First-principles data

monoclinic Mg3Zn2CdSe3Te3 in Cm, monoclinic | HSE06 | volume per atom: 28.8 Å^3/atom
monoclinic RhNi2Pt2 in C2/m, monoclinic | MACE-MPA-0 (machine-learned potential) | volume per atom: 13.7 Å^3/atom
monoclinic BiAs5Sb2Se4Te8 in Pm, monoclinic | r²SCAN+D3(BJ) | volume per atom: 28.6 Å^3/atom
orthorhombic BaSrZnBi2 in Cmc21, orthorhombic | PBEsol | volume per atom: 34.4 Å^3/atom
cubic Sr2Ir in Fm-3m, cubic | PBEsol | volume per atom: 30.2 Å^3/atom
tetragonal Ba4Mg3Ag in P4/mmm, tetragonal | r²SCAN | volume per atom: 39.8 Å^3/atom
monoclinic ordered Cd0.2Mg0.4Zn0.4O in C2, monoclinic | PBEsol | volume per atom: 12.6 Å^3/atom
monoclinic ordered Al0.5In0.5As0.25Sb0.75 in C2, monoclinic | PBEsol | volume per atom: 30.1 Å^3/atom